When ordered Sc₀.₂₅In₀.₅Al₀.₂₅N (Cmmm, orthorhombic) (at 4.5 gigapascals) is calculated with PBEsol, the lowest optical-branch frequency at the BZ center (negative for an imaginary mode) is 120.6 1/cm. We ran PBEsol on Al₂AgS₃I (Cm, monoclinic) and found that its enthalpy of formation is -0.8 eV/atom. We ran SCAN on ZnInPt₂ (Pmmm, orthorhombic) (remark: doubtful) and found that its mean Fermi velocity ⟨vF⟩ is 10.31 10⁵ m/s. When Ca₂BaPAs (P4mm, tetragonal) is calculated with PBEsol (remark: without LO-TO splitting), the highest optical phonon frequency at Γ is 322 1/cm. When HfZrCB (P4/mmm) is calculated with LDA (remark: without LO-TO splitting), the highest optical phonon frequency at Γ is 598 1/cm. Experimentally, unstrained SiC (3C, F-43m) has a smallest direct gap of 6.0 eV (298 K). We ran LAK on 27R-silicon carbide (-1.6% isotropic strain within the (0001) plane) and found that its calculated minimum direct band gap is 4.070 eV. When CuCdO₂ (I4̄2d, tetragonal) is calculated with PBEsol, the lowest optical-branch frequency at the BZ center (negative for an imaginary mode) is 67.67 1/cm. We ran HSE06+BSE on NbScMg₂O₆ (R3, rhombohedral) and found that its electron–hole binding energy of the lowest direct excitonic state is 1.070 eV, its energy of the lowest optically active exciton is 4.445 eV and its n at 589 nm including e–h interaction is 2.184. We ran r2SCAN on Zn₂HgBeS₄ (R3m, rhombohedral) ([11̄00] axis strained uniaxially by +1.5%) and found that its lowest optical-branch frequency at the BZ center (negative for an imaginary mode) is 28.46 1/cm, its mean clamped-ion dielectric constant is 6.000 and its isotropically averaged refractive index n(λ → ∞) is 2.450. We ran optB88-vdW on ordered SnSi₁.₅Ge₀.₅C₂ (R3m, rhombohedral) (at 6 gigapascals) and found that its atomic volume is 14 Å³ per atom. When B₄AlSb₃As₂ (Imm2, orthorhombic) (ε = +2.25% along [001], all other strain components zero) is calculated with r2SCAN, the mean distance to the closest neighbouring atom is 2.219 angstrom, the shortest As nearest-neighbour distance is 2.111 angstrom and the largest As–ligand distance in the first coordination shell is 2.213 angstrom. When HfSc₂O₅ (C2/c, monoclinic) (fixed Lu₂HfO₅ cell) is calculated with r2SCAN, the lowest optical-branch frequency at the BZ center (negative for an imaginary mode) is 90.51 1/cm, the mean clamped-ion dielectric constant is 4.250 and the isotropically averaged refractive index n(λ → ∞) is 2.062.